Simulation summary

TiN(111) with a full O layer on the sites of the next N layer and one third of the O terminated by H, versus amorphous SiO2 (4.1 OH/nm²), initial uptake of dimethylbis(methylcyclopentadienyl)hafnium with no inhibitor, precursor at 10 Pa
functional: transition-state theory on rev-vdW-DF2//r2SCAN+rVV10 (no better than guessing on published processes)
remark: this method missed its lab check on sticking probabilities; first steps on ideal surfaces, not a film's selectivity; one patch of a glass that a learned potential made; the slab has a lower form; this approach missed its lab check on selectivity; uptake on oxidised TiN may be too high
orders of magnitude in uptake-rate ratio, oxidized TiN over SiO2, at 150 °C: -1.3
orders of magnitude in uptake-rate ratio, oxidized TiN over SiO2, at 250 °C: -0.9
orders of magnitude in uptake-rate ratio, oxidized TiN over SiO2, at 350 °C: -0.6